Calculated properties

1. clean β-Ga2O3(010), ordered monolayer of the sulfonic acid C6H6O3S (R-SO3H → RSO3* + H*, R = phenyl, H* on a surface anion), Γ = 4.37 molecules nm⁻², 3/cell: optB88-vdW on rev-vdW-DF2 geometries (remark: this kind of calculation missed its lab check; such changes were mostly too negative) coating-induced work function change Δφ from the vacuum level shift under flat-band conditions -1.80 eV
2. gaseous TeCl(NMe2), name: chloro(dimethylamido)tellurium: G0W0@ωB97X-D3(BJ)//ωB97X-D3(BJ) electron binding energy of occupied level 1, numbered downward from the highest with degenerate levels taken together 8.2 eV
3. cubic Rh (space group #225), interstitial H paired with interstitial O, 108-site cell, pair separation 4.12 Å, no common host neighbours, H with 6 and O with 4 Rh neighbours: DFT (r2SCAN) (remark: not checked against measurements) binding energy (positive for attraction) 0.008 eV
4. amorphous In-Ga-Zn-O (In:Ga:Zn = 1:4:1), O atom (bonded to 2 In and 2 Zn; to 2 In and 1 Zn without the defect; 2.82 Å from the defect) at interstitial H (charge -1; as a hydroxyl; nearest metals Zn at 2.4 Å, Ga at 2.5 Å, Zn at 2.6 Å, Ga at 2.6 Å and In at 3.1 Å): HSE06 on r2SCAN geometries (remark: such values missed their lab check; a learned potential made the glass; metals trap two of the electrons, and in HSE06 such forms are almost never as stable as charge +1; includes a lasting rearrangement of the glass) NQCC C_Q for ¹⁷O 3.78 MHz
5. the aqueous cleavage of the Si-O bond of SiF3-OSi(NH2)3 (a cluster model of silicon oxynitride) by water (helped by H3PO4), 3 further explicit waters, etchant at 1 mol/L, associative path: PBE0-D3(BJ)/SMD//B3LYP-D4 (remark: this method missed its lab check; another of the molecules may react from a side branch more easily) activation free energy at 25 °C (largest rise from the reactants or any earlier minimum, on or off the pathway) 40.6 kJ/mol, base-10 logarithm of the per-bond Eyring rate in s⁻¹ at 25 °C and an etchant concentration of 1 mol L⁻¹ 5.7
6. monoclinic HfO2 (space group #14), strontium-copper pair (Sr(Hf)–Cu(i)), charge 0, spin 1/2, about C1 symmetry, nucleus: Cu with 4 O at 1.90 to 1.93 Å and 2 Hf at 2.55 Å, part of the defect and with the most spin: DD-PBE0 on HSE06 geometries (remark: transition-metal guests' couplings missed their lab check; the orbital term is left out, and may be large) dipolar ⁶³Cu hyperfine coupling A_dip (A∥ = A_iso + 2A_dip) -249 MHz
7. reactant complex of the gas-phase ligand exchange Ti(N(CH3)2)2Cl2 + SiH3N(CH3)2 → Ti(N(CH3)2)3Cl + SiH3Cl, multiplicity = 1: ωB97M-V//ωB97X-D3(BJ) (remark: not checked against measurements) ΔH_298 with respect to the isolated reactants -33.4 kJ/mol
8. surface step Zr(CH3)2* + H* → Zr(CH3)* + CH4* on the Al-terminated (110) surface of D0_23 ZrAl3: optB88-vdW//rev-vdW-DF2 (remark: the same calculation in rev-vdW-DF2 missed its lab check; the saddle is only one stage's, and another may be higher; DFT didn't follow the whole path) barrier height from the separately adsorbed reactants 0.90 eV
9. CH2CHCH2/Pt(111) adsorption system: r2SCAN+rVV10//rev-vdW-DF2 (remark: the same calculation in rev-vdW-DF2 missed its lab check) E_f (vs. CH4(g), H2(g)) 1.69 eV
10. the aqueous cleavage of the Al-O bond of AlF2(H2O)-OAl(OH)2(H2O) (a cluster model of Al2O3) by OH⁻, 3 further explicit waters, etchant at 1 mol/L, hydrolysis: LC-ωPBE-D3(BJ)/SMD//B3LYP-D4 (remark: this method missed its lab check; the change with temperature is unreliable; the metal has fewer neighbors than in many solids, so may react far more easily than its film; the metal may hold too few waters; ωB97M-V's barriers on metals are below measured ones; forms with a further bridge, which can be much lower, were left out) base-10 logarithm of the per-bond Eyring rate in s⁻¹ at 80 °C and an etchant concentration of 1 mol L⁻¹ 10.0
11. wurtzite AlN (space group P63mc), Pd on Al's site, charge +1, spin 1, about C3v symmetry, nucleus: Al with 4 N at 1.87 to 1.89 Å, 3.18 Å from the atom with the most spin, mean of 6 alike: r2SCAN on HSE06 geometries (remark: the isotropic part lacks core polarization) ²⁷Al isotropic hyperfine coupling constant -0.58 MHz, ²⁷Al anisotropic hyperfine constant b (A∥ = a + 2b) 0.79 MHz
12. monoclinic ZrO2 (space group P21/c), Sc on Zr's site next to a vacancy of O, charge 0, spin 1/2, on the O site with 3 Zr at a mean 2.09 Å, about C1 symmetry, nucleus: Zr with 7 O at 2.06 to 2.27 Å, 3.4 Å from the atom with the most spin: DD-PBE0 on HSE06 geometries net spin within the atom's Voronoi cell 0.007 electrons
13. gas-phase reaction Ir(hfac)(CO)2 + HCl → IrH(hfac)Cl(CO)2, hfac: hexafluoroacetylacetonate: ωB97M-V//ωB97X-D3(BJ) ratio of the Eckart tunneling-corrected to the uncorrected rate constant for the highest TS at 100 °C 1.4, ratio of the Eckart tunneling-corrected to the uncorrected rate constant for the highest TS at 200 °C 1.3, ratio of the Eckart tunneling-corrected to the uncorrected rate constant for the highest TS at 300 °C 1.2, ratio of the Eckart tunneling-corrected to the uncorrected rate constant for the highest TS at 400 °C 1.1
14. cubic Ni3Al (space group #221), sulfur hopping between interstitial positions, P_H2S = P_H2 = 1 bar, hypothetical dilute solution with compound formation suppressed: RPBE + harmonic transition-state theory on rescaled r2SCAN geometries and vibrations (remark: not checked against measurements; run without spin, though r2SCAN would give the crystal moments) log₁₀ of the permeability Φ (atoms m⁻¹ s⁻¹) at 100 °C -21.1, log₁₀ of the permeability Φ (atoms m⁻¹ s⁻¹) at 400 °C -2.7, log₁₀ of the permeability Φ (atoms m⁻¹ s⁻¹) at 800 °C 5.9
15. Nb-substituted α-Ga2O3 (R-3c, 1.56% Nb on the Ga site, 6.5×10²⁰ cm⁻³), periodic array of neutral dopants, at the undoped r2SCAN lattice, site symmetry 3: DFT (r2SCAN) (remark: not checked against measurements) average distance from Nb to its nearest neighbors 2.103 Å, length of the shortest bond to niobium 2.060 Å, longest Nb nearest-neighbor bond length 2.145 Å, Nb offset from the regular lattice position 0.00 Å, supercell magnetic moment per dopant atom 1.89 μ_B, mean undoped-host bond length at the substitution site 1.999 Å
16. 4H-SiC, boron-scandium pair (B(Si)–Sc(Si)), 4H polytype, 0 charge state, Si site with 4 C neighbors at 1.88–1.89 Å: DFT (r2SCAN) Si QTAIM charge (single atom, 2.7 Å from the defect centre, higher-valued of 2 site types there) 2.72 e, Bader effective charge of an individual Si atom at a distance of 2.8 Å from the defect center 2.65 e, Bader effective charge of an individual C atom at a distance of 2.8 Å from the defect center -1.90 e, Bader effective charge of an individual C atom at a distance of 3.4 Å from the defect center -2.68 e, Bader effective charge of an individual C atom at a distance of 3.5 Å from the defect center -2.63 e, Bader effective charge of an individual Si atom at a distance of 3.9 Å from the defect center 2.73 e
17. V_O+H+F near the interface of amorphous HfO2 on amorphous SiO2, depth in a-HfO2 = 0.3 Å, relative to interface 1: hybrid DFT (HSE06) (remark: one site in one model) total spin magnetic moment (q = +1) 1 μ_B, largest local magnetic moment by Hirshfeld analysis, on Hf, charge state +1 0.29 μ_B
18. pristine palladium (111) substrate, surface Pd atom (bonded to 9 Pd, and to O of the adsorbate; level with the adsorbate-free surface's top heavy atom) beside intact adsorbed Mo(CO)6, surface concentration Γ = 0.95 nm⁻²: r2SCAN ΔSCF on r2SCAN+rVV10 geometries (remark: its lab check passed, but had no case like this; at best metastable, as a reacted form is lower) Pd 3d5/2 core-level binding energy relative to E_F (calibrated against one experimental peak) 334.94 eV, Pd 3d5/2 binding energy shift relative to the substrate peak -0.14 eV, initial-state Pd 3d5/2 chemical shift referenced to the substrate signal -0.23 eV, final-state term of ΔE_B(Pd 3d5/2) relative to the substrate peak 0.09 eV
19. Cl on O's site in amorphous In-Ga oxide (In:Ga = 1:1): DFT (r2SCAN) (remark: a learned potential made the glass; not checked against measurements) site-to-site standard deviation of the oxygen vacancy filling energy (from ½Cl2, charge +2 → +1, E_F at the conduction band minimum) 0.64 eV
20. an O vacancy holding one H in amorphous In-Ga-Mg oxide (In:Ga:Mg = 1:1:1): DD-PBE0 (remark: a learned potential made the glass; not checked against measurements; leaves out levels buried in the valence band; some of its traps are shallow in r2SCAN, and may ionise in a larger cell) site-to-site standard deviation of the filled Kohn-Sham defect level, q = -1 0.29 eV
21. reaction Cu(P(CH3)3)(Cp)* → Cu(cyclo[CCHCHCHCH])(P(CH3)3)* + H* on Cu(111): harmonic transition-state theory on r2SCAN+rVV10//rev-vdW-DF2 (remark: the same calculation in rev-vdW-DF2 missed its lab check on barriers; an adsorbate's ring lies on the surface, and has nearly left its metal) log10 of the reverse rate constant in s⁻¹ at 300 °C, per site at unit coverages 1.5
22. alpha-quartz SiO2 (space group #154), zirconium-lithium pair (Zr(Si)–Li(i)), charge 0, spin 1/2, about C2 symmetry, nucleus: O with 2 Si at 1.62 Å, 3.51 Å from the atom with the most spin, mean of 2 alike: hybrid DFT (HSE06) isotropic part of the ¹⁷O hyperfine tensor -1.66 MHz, axial component of the ¹⁷O hyperfine tensor, (A∥ − A_iso)/2 -0.42 MHz, oxygen-17 quadrupole coupling constant (QCC) -5.46 MHz, asymmetry parameter η 0.12, net spin within the atom's Voronoi cell 0.006 electrons, site-projected net spin of p character (PAW sphere) 0.001 electrons
23. dissociation of adsorbed BHOC(CH3)(CHC(CH3)(O)) into adsorbed BOC(CH3)(CHC(CH3)(O)) and an adsorbed H atom on the (111) surface of Mo: optB88-vdW//rev-vdW-DF2 (remark: the same calculation in rev-vdW-DF2 missed its lab check) barrier height from the adsorbed reactant to the transition state 0.23 eV
24. amorphous In-Ga-Zn oxide (In:Ga:Zn = 2:1:2), O atom (bonded to 1 In and 2 Ga at 1.89 to 2.17 Å), defect-free, quenched sample 6: LAK on r2SCAN geometries (remark: such values missed their lab check; a learned potential made the glass) NQCC C_Q for ¹⁷O 3.34 MHz
25. gallium zinc oxide (amorphous, 1 Ga per 2 Zn), Zn atom (bonded to 5 O at 1.95 to 2.12 Å), pristine structure from quench run 6: r2SCAN with semicore states (remark: such values missed their lab check; a learned potential made the glass) ⁶⁷Zn C_Q -22.6 MHz
26. gas-phase reaction MoCl5(AsH3) → MoCl5 + AsH3: a collision-limit estimate on PBE0-D3(BJ) (remark: not checked against measurements) upper limit of log10 k∞ (k∞ in s⁻¹) at 200 °C 12.0, upper limit of log10 k∞ (k∞ in s⁻¹) at 300 °C 13.0
27. indium gallium oxide (amorphous, 1 In per 2 Ga), H atom (neighbours Ga at 1.69 Å (which has 4 O), In at 1.91 Å (5 O); nearest O at 2.41 and 2.56 Å) at interstitial H (charge -1; as H on metal; nearest metals Ga at 1.7 Å, In at 1.9 Å, Ga at 3.1 Å, Ga at 3.2 Å and In at 3.2 Å): HSE06 on r2SCAN geometries (remark: such values missed their lab check, which had only other elements; a learned potential made the glass; usually not the lowest form at this charge; includes a lasting rearrangement of the glass) ²H quadrupolar coupling constant (C_Q) 0.081 MHz, electric field gradient asymmetry parameter 0.13
28. diamond cubic Si, bismuth-platinum pair (Bi(Si)–Pt(Si)), net magnetization 1 μB (q = 0), 0 μB (q = -1), metastable geometry for q = -1: DFT (r2SCAN) (remark: the spin is unsure; such energies were too low in their lab check) vertical electron photoionization energy of the defect in charge state -1 0.16 eV, vertical transition energy for radiative hole capture, initial charge state -1 0.61 eV, E_abs for hole photoemission to the valence band from q = 0 (vertical) 0.73 eV
29. wurtzite GaN (space group #186), boron-magnesium pair (B(Ga)–Mg(Ga)), charge 0, spin 1/2, about C1 symmetry, nucleus: Ga with 4 N at 1.92 to 1.94 Å, 1.94 Å from the atom with the most spin: r2SCAN on HSE06 geometries (remark: the isotropic part lacks core polarization; in a test radical the isotropic part was over 25% off the all-electron value) A_iso(⁶⁹Ga) -99.8 MHz, dipolar hyperfine coupling T(⁶⁹Ga) (A∥ = A_iso + 2T) 3.09 MHz
30. H at an interstitial site in amorphous In-Ga-Zn oxide (In:Ga:Zn = 10:1:1 at. ratio), model 5 (177 atoms/cell), Fermi level at E_C, reservoir ½H2: HSE06 (relaxed in HSE06) (remark: a learned potential made the glass; the activation energy is too high, to judge by measurements) ΔE_f(min) + ΔE_m(long-range) for charge state +1 -0.32 eV
31. pristine (111) facet of Al, ordered monolayer of the thiol C10H5F17S (R-SH → RS* + ½ H2, R = 1H,1H,2H,2H-perfluorodecyl): optB88-vdW on rev-vdW-DF2 geometries (remark: not checked against measurements; a thicker slab binds a little more weakly; a small difference, which magnifies errors) energy change per molecule added on taking the packing density from 2.42 to 2.90 per nm² (negative if energy is released) -2.2 eV, energy change per molecule added on taking the packing density from 2.90 to 3.63 per nm² (negative if energy is released) -2.5 eV
32. hexagonal TaB2 (space group #191), yttrium diffusion via vacancies, replacing tantalum, with a tantalum-site vacancy as its partner: optB86b-vdW on r2SCAN geometries (remark: not checked against measurements; activation energies built on it missed their lab check) E_m in the (001) plane 6.17 eV, upper bound on the migration barrier for three-dimensional diffusion 10.16 eV, highest transition-state energy among the impurity hops, referenced to the ground-state impurity–vacancy complex 5.63 eV